Computed values

AM05 predicts that CsLuCl2Br2 (R3m) (at 1 GPa) (remark: doubtful) has a hole mass (harmonic mean over directions) of 2.159 m_e.
mTASK gives Cs2TlCl3 (Immm, no. 71) (remark: doubtful) a hole mass (harmonic mean over directions) of 1.866 m_e.
r²SCAN gives K2HgSiTe4 (P42/mcm) (P-42m order with 0% unlike pairs) (remark: doubtful: the gap is so narrow that the bands may be inverted) a hole mass (harmonic mean over directions) of 0.644 m_e.
GGA-PBEsol gives KYIn2Cl6 (R3, no. 146) (shear strain of +3% between the [1-100] and [0001] directions) a hole mass (harmonic mean over directions) of 2.696 m_e, an energy relative to the unstrained cell of 0.520 meV/atom and a shear stress of 0.171 GPa.
GLLB-SC gives K2PdHg2Cl8 (C2/m) (+3% biaxial strain in the (100) plane, other dimensions held) (remark: doubtful) a hole mass (harmonic mean over directions) of 4.651 m_e.
HSE06+D3(BJ) gives C2H5N3O3 (Cc) (at 2 GPa) (remark: doubtful) a hole mass (harmonic mean over directions) of 3.458 m_e.
r²SCAN gives zinc blende cadmium sulphide (uniaxial strain ∥ [110]: +1%) a hole mass (harmonic mean over directions) of 0.366 m_e, an energy relative to the unstrained cell of 0.378 meV/atom and a uniaxial stress, positive in tension of 0.479 GPa. Measurements on unstrained CdS (wurtzite, P63mc) find a hole mass of 0.8 m_e.
GGA-PBEsol predicts that YSc3In2N6 (Amm2, no. 38) (-1.2% biaxial strain parallel to (001)) (remark: doubtful: two programs disagree under PBEsol) has a hole mass (harmonic mean over directions) of 0.657 m_e.